| Compound | Symmetry | Case | Theory | Result | experiment |
|---|---|---|---|---|---|
| VRuO4(010) | P2_1/c | 9.5 Å thick film | DFT (LDA) | computed band gap 0.00 eV | - |
| Sn2Pb2SSe2Te | Pmmm | - | DFT-PBE | volume per atom 29.4 Å³/atom | - |
| PtCu2Al2 | - | film, in (001) orientation,, film thickness ca. 13 Å, Miller indices {110} in the underlying tetragonal lattice, Ni substitution at the outermost Cu positions | DFT (r2SCAN) | computed band gap 0.00 eV | - |
| CoPtSi2(010) | Pmc2_1 | 17.7 Å thick film | DFT (r2SCAN) | avg. NN distance r_NN 2.280 Å; film thickness (nucleus to nucleus) 16.45 Å; shortest interatomic distance 2.246 Å | - |
| thallium lead triiodide | Cmcm | bismuth dopant on a lead site (Bi_{Pb}), on 1 of 6 sublattice sites | DFT (r2SCAN) | unit cell dimension a 4.649 Å; lattice constant b 15.12 Å; unit cell dimension c 12.15 Å; ⟨d_NN⟩ (dopant site, 6-fold coordination) 3.200 Å; relative change in volume per atom 0.543 % | - |
| NbMo2Al | Ama2 | - | DFT-PBEsol | unit cell dimension a 4.997 Å; lattice constant b 7.057 Å; unit cell dimension c 7.068 Å | - |
| W2Ag | Fmmm | - | EAM (force field) | volume per atom 16.8 Å³/atom | - |
| Nb | Im-3m | - | DFT-PBEsol | unit cell dimension a 3.270 Å; crystal density 8.826 g/cm3; avg. NN distance r_NN 2.832 Å; average distance from Nb to its 8 nearest neighbors 2.832 Å | a = 3.29 Å (bcc, 298 K), density = 8.57 g/cm³ (bc cubic, 293 K) |